crystal; symmetry; case; functional; remark; result
W2Mo2SeTe7; P3m1; -; rev-vdW-DF2; -; hole mass (harmonic mean over directions) 1.293 m_e
rhombohedral potassium niobium oxide; R3m, no. 160; -; RPBE; doubtful; hole mass (harmonic mean over directions) 1.739 m_e
ordered InGa0.5Al0.5S3; P-6m2, no. 187; -; PBEsol+D3(BJ); -; hole mass (harmonic mean over directions) 0.792 m_e
TaSbO5; I4mm, no. 107; -; LAK; doubtful; hole mass (harmonic mean over directions) 1.450 m_e
Mg2Zn3O5; Cm; -1% biaxial strain in the (001) plane; GGA-PBE; doubtful; hole mass (harmonic mean over directions) 0.727 m_e
TaBiCa2O6; I4/m, no. 87; -; LDA; -; hole mass (harmonic mean over directions) 0.465 m_e
Nb2O5 (niobia); Pbam, no. 55; -0.5% uniaxial strain along [010]; GGA-PBEsol; doubtful: two programs disagree under PBEsol; hole mass (harmonic mean over directions) 4.892 m_e
NaN3; C2/m; at 6 GPa; GLLB-SC; -; hole mass (harmonic mean over directions) 2.683 m_e
ordered In0.5Al0.5Sb; P-4m2, no. 115; -0.5% uniaxial strain along [100]; GGA-PBEsol; -; "hole mass (harmonic mean over directions) 0.080 m_e; energy relative to the unstrained cell 0.168 meV/atom; uniaxial stress, positive in tension -0.334 GPa"
ordered Ge0.25Si0.75O2; P3, no. 143; -1.5% uniaxial strain along [1-100]; GGA-PBEsol; -; hole mass (harmonic mean over directions) 1.886 m_e
GeZrO4; Pc, no. 7; on the lattice of HfZrO4; GGA-PBEsol; doubtful; hole mass (harmonic mean over directions) 2.414 m_e
ZrTi3O8; Cm; -; GGA-PBEsol; -; hole mass (harmonic mean over directions) 2.748 m_e